Computed values

formula  symmetry  system  experiment  method  result
MnZn3  C222  -  -  PBE  ρ_calc 6.97 g/cm^3; ΔE vs. competing phases 177 meV/atom; E_coh 1.65 eV atom⁻¹; Fermi-level density of states 0.53 per eV per atom
Ta3Co5B2  P4/mbm  -  -  PBE  ρ_calc 12.43 g/cm^3; ΔE vs. competing phases 76 meV/atom; E_coh 6.60 eV atom⁻¹; Fermi-level density of states 0.91 per eV per atom
Y3Ir2  R-3  -  -  r2SCAN  ρ_calc 9.23 g/cm^3; ΔE vs. competing phases 13 meV/atom; E_coh 6.15 eV atom⁻¹; Fermi-level density of states 0.54 per eV per atom
LiFeMoI6  P312  -  -  r2SCAN+U+rVV10  ρ_calc 5.13 g/cm^3; ΔE vs. competing phases -8 meV/atom
Sc2Hf2ZrPt5  Cmcm  -  -  r2SCAN  ρ_calc 13.42 g/cm^3; ΔE vs. competing phases 17 meV/atom; E_coh 6.73 eV atom⁻¹; Fermi-level density of states 0.60 per eV per atom
YbTe (ytterbium telluride)  F-43m  -  -  PBE  ρ_calc 5.62 g/cm^3; E_coh 3.29 eV atom⁻¹
Co2ZrTl  Fm-3m  -  -  r2SCAN  ρ_calc 10.74 g/cm^3; ΔE vs. competing phases 137 meV/atom; E_coh 4.36 eV atom⁻¹; Fermi-level density of states 0.30 per eV per atom
nevskite (BiSe)  P-3m1  -  density 7.98 g/cm³  PBE  ρ_calc 7.45 g/cm^3; ΔE vs. competing phases 5 meV/atom; E_coh 2.90 eV atom⁻¹; Fermi-level density of states 0.06 per eV per atom
RbPbSb  Imm2  -  -  r2SCAN+rVV10  ρ_calc 6.11 g/cm^3; ΔE vs. competing phases 21 meV/atom; E_coh 2.64 eV atom⁻¹
ErRuSn  P-62m  -  -  PBE  ρ_calc 10.31 g/cm^3; ΔE vs. competing phases 11 meV/atom; Fermi-level density of states 0.84 per eV per atom
PtGeAs  P2_13  -  -  r2SCAN  ρ_calc 10.33 g/cm^3; ΔE vs. competing phases 87 meV/atom; E_coh 4.52 eV atom⁻¹; Fermi-level density of states 0.72 per eV per atom
ThCl2F2  P21/m  -  -  r2SCAN+rVV10  ρ_calc 5.77 g/cm^3; E_coh 5.67 eV atom⁻¹
Rb2HgSe2  Ibam  -  -  PBE  ρ_calc 4.72 g/cm^3; E_coh 2.24 eV atom⁻¹
CuSe2O5  C2/c  -  -  r2SCAN+rVV10  ρ_calc 4.62 g/cm^3; ΔE vs. competing phases -13 meV/atom; E_coh 3.79 eV atom⁻¹
ScNiPb  Pnma  -  -  r2SCAN  ρ_calc 9.13 g/cm^3; E_coh 4.23 eV atom⁻¹; Fermi-level density of states 0.43 per eV per atom
PtS  P42/mmc  no spin  PtS (P42/mmc): cohesive energy 921 kJ/mol (heats of formation); PtS (cooperite, P42/mmc): density 10.26 g/cm³  r2SCAN  ρ_calc 10.10 g/cm^3; E_coh 4.86 eV atom⁻¹
Tl4BaSnTe4  R-3m  -  -  r2SCAN+rVV10  ρ_calc 7.36 g/cm^3; ΔE vs. competing phases 28 meV/atom; E_coh 3.17 eV atom⁻¹
MgRh3B  Pm-3m  -  -  r2SCAN  ρ_calc 8.46 g/cm^3; Fermi-level density of states 0.634 per eV per atom
PbFe2(AsO4)2(OH)2  C2/m  -  PbFe2(AsO4)2(OH)2 (carminite, Cccm): density 5.22 g/cm³  r2SCAN  ρ_calc 5.32 g/cm^3; ΔE vs. competing phases 13 meV/atom; E_coh 4.40 eV atom⁻¹
Sc2Pt3Sn3  P6_3/mcm  -  -  PBE  ρ_calc 10.25 g/cm^3; ΔE vs. competing phases 61 meV/atom; E_coh 5.12 eV atom⁻¹; Fermi-level density of states 0.40 per eV per atom
Be11SiB2C4  P-4m2  -  -  r2SCAN  ρ_calc 2.47 g/cm^3; ΔE vs. competing phases 48 meV/atom; E_coh 5.13 eV atom⁻¹
CeP (cerium phosphide)  Fm-3m  -  density 5.56 g/cm³ (X-ray)  PBE  ρ_calc 5.81 g/cm^3; ΔE vs. competing phases -216 meV/atom; E_coh 5.45 eV atom⁻¹; Fermi-level density of states 1.80 per eV per atom
USeS  P4/nmm  -  -  r2SCAN  ρ_calc 8.47 g/cm^3; ΔE vs. competing phases 86 meV/atom; E_coh 5.29 eV atom⁻¹
LiRu4B4  P4_2/n  spin polarization neglected  -  r2SCAN  ρ_calc 7.14 g/cm^3; E_coh 5.97 eV atom⁻¹; Fermi-level density of states 0.66 per eV per atom
NaFeF4 (sodium tetrafluoroferrate)  I4_1md  -  NaFeF4 (NaNbO2F2 type, P21/c): density 3.28 g/cm³ (single crystal, measured density)  r2SCAN+U  ρ_calc 3.41 g/cm^3; ΔE vs. competing phases 35 meV/atom
Mn7Cu2Bi8  P-3m1  -  -  r2SCAN+rVV10  ρ_calc 9.34 g/cm^3; E_coh 3.10 eV atom⁻¹; Fermi-level density of states 0.298 per eV per atom
Ba(ClO3)2 (barium chlorate)  Fdd2  -  -  r2SCAN  ρ_calc 3.30 g/cm^3; ΔE vs. competing phases 131 meV/atom; E_coh 3.28 eV atom⁻¹
LaMoN3  Pna2_1  -  -  r2SCAN  ρ_calc 7.01 g/cm^3; ΔE vs. competing phases 8 meV/atom; E_coh 5.88 eV atom⁻¹
LiCoMoCl6  P321  -  -  r2SCAN+U+rVV10  ρ_calc 3.29 g/cm^3; ΔE vs. competing phases 47 meV/atom
NaAgF3  Pnma  -  -  r2SCAN  ρ_calc 4.52 g/cm^3; ΔE vs. competing phases 16 meV/atom; E_coh 3.29 eV atom⁻¹
LiMnGeF7  C2  -  -  r2SCAN+rVV10  ρ_calc 3.70 g/cm^3; E_coh 4.41 eV atom⁻¹
YCo3Si2  Imma  no spin  -  r2SCAN  ρ_calc 6.70 g/cm^3; E_coh 5.21 eV atom⁻¹; Fermi-level density of states 0.28 per eV per atom